According to r2SCAN meta-GGA, ScTe2 (Immm) has an a-axis plasma energy of 2.4 eV, a b-axis plasma energy of 6.4 eV and a ħω_p,c of 0.96 eV.

At the r2SCAN meta-GGA level, orthorhombic intermetallic ErNiGa (Pnma) shows an a-axis plasma energy of 3.7 eV, a b-axis plasma energy of 4.2 eV and a ħω_p,c of 2.9 eV.

At the r2SCAN meta-GGA level, tetragonal intermetallic TaGa2Al (I-4m2) shows a plasma frequency of 2.2 eV, a square root of the mean-square Fermi velocity of 0.41 ×10⁶ m/s, a Fermi-level density of states g(EF) summed over spin of 0.16 per eV per atom, a dimensionless electron–phonon coupling (EPC) strength λ of 0.12, an electron-phonon coupling parameter for transport of 0.12 and a phonon energy at which the cumulative transport electron-phonon coupling reaches half its total of 21 meV.

At the r2SCAN meta-GGA level, L12 LaPd3 (Pm-3m) shows a plasma frequency of 4.6 eV, a square root of the mean-square Fermi velocity of 0.81 ×10⁶ m/s, a logarithmic average phonon frequency ω_log of 12 meV, a ħω̄_2 of 13 meV, a λ⟨(ħω)²⟩ of 22 meV² and a phonon energy at 50% of the integrated e-ph coupling strength λ of 11 meV.

According to PBEsol+SOC, hexagonal intermetallic HfCuSn (P63mc) has an a-axis plasma energy of 2.1 eV and a ħω_p,c of 4.1 eV.

According to r2SCAN meta-GGA, monoclinic intermetallic TaW3 (P2/m) has a plasma frequency of 6.4 eV, a square root of the mean-square Fermi velocity of 0.88 ×10⁶ m/s, a logarithmic average phonon frequency ω_log of 18 meV, a ħω̄_2 of 20 meV, a λ⟨(ħω)²⟩ of 65 meV² and a phonon energy at 50% of the integrated e-ph coupling strength λ of 20 meV.

According to PBEsol+SOC, cubic intermetallic Nb3Bi (Pm-3n) has a plasma frequency of 2.2 eV, a square root of the mean-square Fermi velocity of 0.32 ×10⁶ m/s, a Fermi-level density of states g(EF) summed over spin of 0.34 per eV per atom, a dimensionless electron–phonon coupling (EPC) strength λ of 0.40, an electron-phonon coupling parameter for transport of 0.39 and a phonon energy at which the cumulative transport electron-phonon coupling reaches half its total of 20 meV.

At the r2SCAN meta-GGA level, cubic intermetallic Na3AuIn2 (Fd-3m) shows a plasma frequency of 2.7 eV, a square root of the mean-square Fermi velocity of 0.39 ×10⁶ m/s, a Fermi-level density of states g(EF) summed over spin of 0.46 per eV per atom, a dimensionless electron–phonon coupling (EPC) strength λ of 0.50, an electron-phonon coupling parameter for transport of 0.49 and a phonon energy at which the cumulative transport electron-phonon coupling reaches half its total of 9.2 meV.